Calculated properties

We ran HSE on a (10$\bar{1}$0)-oriented Mn$_5$Ir surface (P$\bar{6}$2m) (7.6-Å-thick slab) and found that its calculated band gap is 0.00 eV.

We ran SevenNet-0+D3(BJ) (machine-learned potential) on ScSiGeTaO$_8$ (I$\bar{4}$m2) and found that its shear modulus (Hill average) is 87.12 GPa, its Young's modulus (Hill average) is 230.3 GPa, its elastic constant C11 is 367.9 GPa, its elastic constant C12 is 106.1 GPa, its elastic constant C13 is 143.4 GPa and its elastic constant C33 is 425.3 GPa.

When the (100) surface of Pt4Au (I4/m) (9.4 Å film) is calculated with HISS, the work function is 5.53 eV.

We ran PET-MAD-S 1.6 (machine-learned potential) on Hg$_8$Zn$_4$Se$_6$TeS$_5$ (Cm) and found that its formation energy is -0.41 eV/atom.

When a (11$\bar{2}$0)-oriented Ta$_2$W$_3$Mo$_4$ surface (P$\bar{3}$m1) (4.5-Å-thick slab) is calculated with r²SCAN, the density of states within about 0.2 eV of the Fermi level is 0.823 states/eV per atom.

We ran PET-OMat-S (machine-learned potential) on a (110)-oriented Zr$_2$MnCu surface (P4/mmm) (4.5-Å-thick slab) and found that its surface energy is 1.47 J/m2.

When ordered CuIn$_{0.5}$Al$_{0.5}$Te$_2$ (I$\bar{4}$) is calculated with HSE, the formation energy is -0.47 eV/atom.

When the (100) surface of NiCu2Si (I-4m2) (5.4 Å film) is calculated with HSE (remark: doubtful), the density of states within about 0.2 eV of the Fermi level is 0.383 states/eV per atom.